{"compound": "Ca2YNbO6", "space_group": "P21/c, monoclinic", "method": "r²SCAN", "centroid of the Ca-projected phonon DOS [cm^-1]": 204, "centroid of the Y-projected phonon DOS [cm^-1]": 198, "centroid of the Nb-projected phonon DOS [cm^-1]": 247, "centroid of the O-projected phonon DOS [cm^-1]": 395}
{"compound": "C2H12ClNNa2O8P2", "space_group": "P21/m, monoclinic", "method": "r2SCAN+rVV10", "centroid of the Cl-projected phonon DOS [cm^-1]": 142}
{"compound": "RbMo(SO4)2", "space_group": "P-3", "method": "r2SCAN+U", "centroid of the Rb-projected phonon DOS [cm^-1]": 71, "centroid of the Mo-projected phonon DOS [cm^-1]": 221, "centroid of the S-projected phonon DOS [cm^-1]": 689, "centroid of the O-projected phonon DOS [cm^-1]": 511}
{"compound": "Ba2SrGa2As4", "space_group": "C2/m", "method": "r2SCAN+rVV10", "mean phonon frequency [cm^-1]": 126, "Θ_D from the first moment of the phonon DOS [K]": 241, "width of the largest phonon bandgap [cm^-1]": 27, "vibrational energy at 0 K [meV atom⁻¹]": 23.3, "constant-volume specific heat capacity at 298 K [J/(g K)]": 0.270}
{"compound": "Sr2Zn(OH)6", "space_group": "P21/c", "method": "r²SCAN", "centroid of the Sr-projected phonon DOS [cm^-1]": 132, "centroid of the Zn-projected phonon DOS [cm^-1]": 159, "centroid of the O-projected phonon DOS [cm^-1]": 349, "centroid of the H-projected phonon DOS [cm^-1]": 1669}
{"compound": "Ba3NbF10", "space_group": "Cmcm, orthorhombic", "method": "r²SCAN", "centroid of the Ba-projected phonon DOS [cm^-1]": 104, "centroid of the Nb-projected phonon DOS [cm^-1]": 261, "centroid of the F-projected phonon DOS [cm^-1]": 274}
{"compound": "Cs3MgH5", "space_group": "I4/mcm, tetragonal", "method": "r²SCAN", "centroid of the Cs-projected phonon DOS [cm^-1]": 49, "centroid of the Mg-projected phonon DOS [cm^-1]": 208, "centroid of the H-projected phonon DOS [cm^-1]": 694}
{"compound": "SrMnN2", "space_group": "P21/c, monoclinic", "method": "r²SCAN", "centroid of the Sr-projected phonon DOS [cm^-1]": 124, "centroid of the Mn-projected phonon DOS [cm^-1]": 287, "centroid of the N-projected phonon DOS [cm^-1]": 431}
{"compound": "Ba2CoSi2O7", "space_group": "C2/c", "method": "r2SCAN+U", "centroid of the Ba-projected phonon DOS [cm^-1]": 100, "centroid of the Co-projected phonon DOS [cm^-1]": 210, "centroid of the Si-projected phonon DOS [cm^-1]": 582, "centroid of the O-projected phonon DOS [cm^-1]": 464}
{"compound": "Sr3GeO5", "space_group": "P4/ncc, tetragonal", "method": "r²SCAN", "centroid of the Sr-projected phonon DOS [cm^-1]": 137, "centroid of the Ge-projected phonon DOS [cm^-1]": 304, "centroid of the O-projected phonon DOS [cm^-1]": 385}
{"compound": "Dy2S3", "space_group": "Pnma", "method": "r²SCAN", "centroid of the Dy-projected phonon DOS [cm^-1]": 106, "centroid of the S-projected phonon DOS [cm^-1]": 240}
{"compound": "BaAg2S2", "space_group": "I4/mmm, tetragonal", "method": "r²SCAN", "centroid of the Ag-projected phonon DOS [cm^-1]": 75, "centroid of the Ba-projected phonon DOS [cm^-1]": 70, "centroid of the S-projected phonon DOS [cm^-1]": 185}
{"compound": "La2Rh2In", "space_group": "P4/mbm, tetragonal", "method": "r²SCAN", "centroid of the La-projected phonon DOS [cm^-1]": 91, "centroid of the Rh-projected phonon DOS [cm^-1]": 68, "centroid of the In-projected phonon DOS [cm^-1]": 92}
{"compound": "Ba2Zn2As3", "space_group": "C2/m", "method": "r2SCAN+rVV10", "mean phonon frequency [cm^-1]": 123, "Θ_D from the first moment of the phonon DOS [K]": 236, "width of the largest phonon bandgap [cm^-1]": 21, "vibrational energy at 0 K [meV atom⁻¹]": 22.9, "constant-volume specific heat capacity at 298 K [J/(g K)]": 0.268}
{"compound": "3R-AgRhO2", "method": "r²SCAN", "centroid of the Ag-projected phonon DOS [cm^-1]": 117, "centroid of the Rh-projected phonon DOS [cm^-1]": 262, "centroid of the O-projected phonon DOS [cm^-1]": 504}
{"compound": "Sc2VTe4", "space_group": "Cm, monoclinic", "method": "r2SCAN+rVV10", "mean phonon frequency [cm^-1]": 141, "Θ_D from the first moment of the phonon DOS [K]": 270, "width of the largest phonon bandgap [cm^-1]": 26, "vibrational energy at 0 K [meV atom⁻¹]": 26.2, "constant-volume specific heat capacity at 298 K [J/(g K)]": 0.256}
{"compound": "Ba3TeSe2", "space_group": "P-3m1, trigonal", "method": "r2SCAN+rVV10", "centroid of the Ba-projected phonon DOS [cm^-1]": 85, "centroid of the Te-projected phonon DOS [cm^-1]": 87, "centroid of the Se-projected phonon DOS [cm^-1]": 106}
{"compound": "SnSe3", "space_group": "P21/m", "method": "r2SCAN+rVV10", "centroid of the Sn-projected phonon DOS [cm^-1]": 91, "centroid of the Se-projected phonon DOS [cm^-1]": 121}
{"compound": "K4Be3O5", "space_group": "C2/c, monoclinic", "method": "r²SCAN", "centroid of the K-projected phonon DOS [cm^-1]": 137, "centroid of the Be-projected phonon DOS [cm^-1]": 700, "centroid of the O-projected phonon DOS [cm^-1]": 407}
{"compound": "CoPt8", "space_group": "I4/mmm, tetragonal", "method": "r²SCAN", "centroid of the Co-projected phonon DOS [cm^-1]": 170, "centroid of the Pt-projected phonon DOS [cm^-1]": 123}
{"compound": "Bi2IrO6", "space_group": "Pc, monoclinic", "method": "r²SCAN", "mean phonon frequency [cm^-1]": 304, "Θ_D from the first moment of the phonon DOS [K]": 584, "width of the largest phonon bandgap [cm^-1]": 0, "vibrational energy at 0 K [meV atom⁻¹]": 56.6, "constant-volume specific heat capacity at 298 K [J/(g K)]": 0.258}
{"compound": "KMgIrCl6", "space_group": "P-31c, trigonal", "method": "r2SCAN+rVV10", "centroid of the K-projected phonon DOS [cm^-1]": 115, "centroid of the Mg-projected phonon DOS [cm^-1]": 247, "centroid of the Ir-projected phonon DOS [cm^-1]": 147, "centroid of the Cl-projected phonon DOS [cm^-1]": 198}
{"compound": "rubidium tetrachlorocuprate(II) (Rb2CuCl4)", "space_group": "Cmce, orthorhombic", "method": "r2SCAN+rVV10", "centroid of the Rb-projected phonon DOS [cm^-1]": 72, "centroid of the Cu-projected phonon DOS [cm^-1]": 151, "centroid of the Cl-projected phonon DOS [cm^-1]": 152}
{"compound": "β-divanadium pentoxide", "method": "r2SCAN+rVV10", "centroid of the V-projected phonon DOS [cm^-1]": 354, "centroid of the O-projected phonon DOS [cm^-1]": 454}